Simulation summary

* FeCo6Al5 (Cmmm, no. 65): DFT-r2SCAN mass per unit volume 6.60 g/cc, formation energy ΔE_cp relative to the most competing phases 31 meV per atom, cohesion energy 4.71 eV/atom, density of states at the Fermi energy 0.31 per eV per atom
* barium tetragermanate(10-10) surface (P321, no. 150): DFT-r2SCAN surface energy σ 1.22 J/m²
* InS (P63/mmc): optB86b-vdW total magnetic moment per atom 0.00 μB/atom
* Sc7In3 (Immm, no. 71): DFT-PBEsol theoretical energy gap 0.00 eV
* YRhGe2(001) surface (Immm, no. 71): DFT-r2SCAN surface energy σ 1.30 J/m²
* Y2Rh9B6 (P6/mmm, no. 191): isotropic Eliashberg theory in r2SCAN superconducting transition temperature from isotropic Eliashberg theory 0.0 K
* Ni4Sb3Te5 (R3, no. 146): DFT-r2SCAN ΔE_f -0.18 eV/atom
* Y3InO6 (R-3, no. 148): Boltzmann equation in the hybrid HSE06 fractional contribution of the wave-like channel to κ_ph at T = 300 K (BTE, HSE06 force constants) 4.78 %, max/min LTC anisotropy at 300 K (DFT-HSE06 + BTE) 1.06, lowest directional lattice thermal conductivity at 300 K from the Boltzmann transport equation with HSE06 11.32 W m-1 K-1, avg. phonon linewidth/frequency (300 K, BTE, HSE06) 1.59 %, κ_l,avg (HSE06, T = 300 K) 11.78 W m-1 K-1
* Pt3Bi2Se2 (C2/m, no. 12): DFT-r2SCAN r2SCAN square-wire resistivity ρ (w = 8 nm, T = 300 K) 93.3 μΩ-cm
* MnCo (Pm-3m, no. 221): r2SCAN+DMFT at 600 K with a fixed double counting DMFT-calculated S²/ρ in the PM phase at 600 K 3.6 μW/(cm K²), paramagnetic DMFT electronic thermal conductivity at 600 K 13.7 W m-1 K-1
* cadmium pyrotantalate (Fd-3m, no. 227): DFT-HSE06 (remark: without LO-TO splitting) highest Γ-point phonon frequency 932 cm^-1
* Ta4N5 (I4/m, no. 87): DFT-r2SCAN T_vis (daylight, 200 nm thick film) 0.00 %, plasmonic quality factor −ε_1/ε_2 at 555 nm 0.31, power reflection coefficient at 555 nm 67 %, 555 nm reflectivity contrast between light polarizations 8 points